First-principles data

Formula  Space group  Theory  Result
tetragonal MoPd2Cu  P4/mmm  DFT (r2SCAN)  principal EFG component Vzz at the Mo site 0.15 ×10²¹ V/m²; η of the EFG at Mo 0.00; Mo quadrupolar coupling constant CQ (absolute value) 0.079 MHz; highest-frequency Mo NQR line 0.024 MHz; principal EFG component Vzz at the Pd site 0.72 ×10²¹ V/m²; η of the EFG at Pd 0.00
YMnCuGe2  I-4m2  DFT (r2SCAN)  principal EFG component Vzz at the Cu site 0.64 ×10²¹ V/m²; η of the EFG at Cu 0.00; Cu quadrupolar coupling constant CQ (absolute value) 3.41 MHz; highest-frequency Cu NQR line 1.70 MHz; principal EFG component Vzz at the Ge site -7.10 ×10²¹ V/m²; η of the EFG at Ge 1
monoclinic LaPdScS3  P21/m  DFT (r2SCAN)  principal EFG component Vzz at the La site 7.16 ×10²¹ V/m²; η of the EFG at La 0.20; La quadrupolar coupling constant CQ (absolute value) 35.7 MHz; highest-frequency La NQR line 7.61 MHz; principal EFG component Vzz at the Sc site -2.18 ×10²¹ V/m²; η of the EFG at Sc 0.60
tetragonal La2Rh4PtAs3  P-4m2  DFT (r2SCAN)  principal EFG component Vzz at the La site 4.10 ×10²¹ V/m²; η of the EFG at La 0.04; La quadrupolar coupling constant CQ (absolute value) 20.4 MHz; highest-frequency La NQR line 4.37 MHz
trigonal RbScVBr6  P-31c  r2SCAN+U+rVV10  principal EFG component Vzz at the Rb site -2.97 ×10²¹ V/m²; η of the EFG at Rb 0.00; Rb quadrupolar coupling constant CQ (absolute value) 9.58 MHz; highest-frequency Rb NQR line 4.79 MHz; principal EFG component Vzz at the Sc site -0.027 ×10²¹ V/m²; η of the EFG at Sc 0.00
tetragonal Sr2NiSbN  P4/mmm  DFT (r2SCAN)  principal EFG component Vzz at the N site -3.85 ×10²¹ V/m²; η of the EFG at N 0.00; N quadrupolar coupling constant CQ (absolute value) 1.90 MHz; highest-frequency N NQR line 1.43 MHz
triclinic Li2NpSnCl8  P-1  r2SCAN+U  principal EFG component Vzz at the Li site 0.075 ×10²¹ V/m²; η of the EFG at Li 0.21; Li quadrupolar coupling constant CQ (absolute value) 0.073 MHz; highest-frequency Li NQR line 0.037 MHz; principal EFG component Vzz at the Sn site -9.25 ×10²¹ V/m²; η of the EFG at Sn 0.75
orthorhombic CrFe2Rh5  Pbam  DFT (r2SCAN)  principal EFG component Vzz at the Cr site 0.82 ×10²¹ V/m²; η of the EFG at Cr 0.36; Cr quadrupolar coupling constant CQ (absolute value) 2.98 MHz; highest-frequency Cr NQR line 1.52 MHz; principal EFG component Vzz at the Fe site -0.97 ×10²¹ V/m²; η of the EFG at Fe 0.43
monoclinic Tl2HfI4Br2  C2/m  r2SCAN+rVV10  principal EFG component Vzz at the Tl site -4.43 ×10²¹ V/m²; η of the EFG at Tl 0.27; principal EFG component Vzz at the Hf site -13.9 ×10²¹ V/m²; η of the EFG at Hf 0.12; Hf quadrupolar coupling constant CQ (absolute value) 1129 MHz; highest-frequency Hf NQR line 242 MHz
tetragonal Zr2Pt2Ag  P4/mbm  DFT (r2SCAN)  principal EFG component Vzz at the Zr site 6.90 ×10²¹ V/m²; η of the EFG at Zr 0.76; Zr quadrupolar coupling constant CQ (absolute value) 29.4 MHz; highest-frequency Zr NQR line 8.09 MHz; principal EFG component Vzz at the Ag site 13.1 ×10²¹ V/m²; η of the EFG at Ag 0.00
Y2Pt2S7  Fd-3m  DFT (r2SCAN)  principal EFG component Vzz at the Y site -5.13 ×10²¹ V/m²; η of the EFG at Y 0.00
hexagonal HfRuGe  P-62m  DFT (r2SCAN)  principal EFG component Vzz at the Hf site -7.47 ×10²¹ V/m²; η of the EFG at Hf 0.27; Hf quadrupolar coupling constant CQ (absolute value) 609 MHz; highest-frequency Hf NQR line 129 MHz; principal EFG component Vzz at the Ru site 2.28 ×10²¹ V/m²; η of the EFG at Ru 0.18